{"formula": "amorphous Mo2C with one Mo atom replaced by P", "case": "mean over sites", "xc": "r²SCAN", "remark": "not checked against measurements; a learned potential made the glass; some hops end in hardly any well; some hops differ from the host atom's; sites were chosen for an easy hop of the host's atom", "activation energy of the vacancy hop relative to Mo's own (barrier difference less binding) [eV]": 0.62}
{"formula": "amorphous MoN with one Mo atom replaced by Sn", "case": "mean over sites", "xc": "RPBE on r2SCAN geometries", "remark": "not checked against measurements; a learned potential made the glass; only 2 sites gave a value; sites were chosen for an easy hop of the host's atom", "activation energy of the vacancy hop relative to Mo's own (barrier difference less binding) [eV]": -1.67}